Simulation summary

[LAK on r²SCAN geometries] amorphous In-Ga-O with In:Ga = 1:2, O atom (bonded to 3 Ga; 2.58 Å from the defect) at an O vacancy holding one H (charge -1; as H on metal; the missing O was bonded to 1 In and 2 Ga; nearest metals Ga at 1.7 Å, Ga at 1.9 Å, In at 2.2 Å, In at 3.2 Å and Ga at 3.5 Å) (remark: such values missed their lab check; a learned potential made the glass; the structure isn't a minimum in HSE06; metals trap two of the electrons, and in HSE06 such forms are almost never as stable as charge +1): C_Q(¹⁷O) = 6.39 MHz
[LAK on r²SCAN geometries] amorphous Ga-Zn-O with Ga:Zn = 5:1, O atom (bonded to 2 Ga and 1 Zn; 3.70 Å from the defect) at an O vacancy holding two H (charge +2; as one H on metal and a hydroxyl; the missing O was bonded to 3 Ga; nearest metals Ga at 1.6 Å, Ga at 2.6 Å, Ga at 3.0 Å, Ga at 3.3 Å and Ga at 3.3 Å) (remark: such values missed their lab check; a learned potential made the glass): C_Q(¹⁷O) = 4.73 MHz
[LAK on r²SCAN geometries] amorphous In-Ga-O with In:Ga = 1:5, O atom (bonded to 3 Ga; 2.69 Å from the defect) at an O vacancy holding one H (charge -1; as H on metal; the missing O was bonded to 1 In and 2 Ga; nearest metals Ga at 1.4 Å, Ga at 1.6 Å, In at 2.4 Å, Ga at 2.9 Å and Ga at 3.4 Å) (remark: such values missed their lab check; a learned potential made the glass; metals trap two of the electrons, and in HSE06 such forms are almost never as stable as charge +1): C_Q(¹⁷O) = 5.35 MHz
[HSE06 on r²SCAN geometries] amorphous In-Zn-O with In:Zn = 1:2, O atom (bonded to 2 In and 2 Zn; 3.26 Å from the defect) at an O vacancy holding two H (charge 0; as two H on metals; the missing O was bonded to 2 In and 1 Zn; nearest metals Zn at 1.8 Å, In at 1.9 Å, In at 2.4 Å, In at 3.1 Å and Zn at 3.6 Å) (remark: such values missed their lab check; a learned potential made the glass): C_Q(¹⁷O) = 1.20 MHz
[LAK on r²SCAN geometries] amorphous In-Ga-Zn-O (In:Ga:Zn = 3:2:1), O atom (bonded to 2 In and 1 Zn at 1.90 to 2.10 Å), defect-free, quenched sample 6 (remark: such values missed their lab check; a learned potential made the glass): C_Q(¹⁷O) = 4.10 MHz